Computed values

crystal; space group; case; functional; remark; result
TiHfSe4; -; 2D slab, same cell size and shape as HfZrSe4; GGA-PBEsol; without LO-TO splitting; highest Γ-point phonon frequency 251 cm⁻¹
Sn3CuO4; P4mm; biaxially strained by +2% in the (001) plane; r²SCAN+rVV10; -; "cell parameter a 3.879 angstrom; lattice constant c 8.807 angstrom; mass per unit volume 6.062 g/cc; mean nearest-neighbour distance 2.137 angstrom; smallest first-neighbour distance of copper 1.964 angstrom; maximum first-shell Cu–neighbour separation r_max 1.964 angstrom"
CaZrBi2; R-3m; -; BLYP; -; average volume per atom 32.1 A^3/atom
Ni9Fe2Mn; Cmmm; biaxially strained by +0.8% in the (001) plane; BLYP; -; "DOS within ~0.4 eV of EF 0.765 states/eV per atom; spin polarisation near the Fermi level -40.34 %; largest single-site spin moment (m_max) 3.144 Bohr magnetons"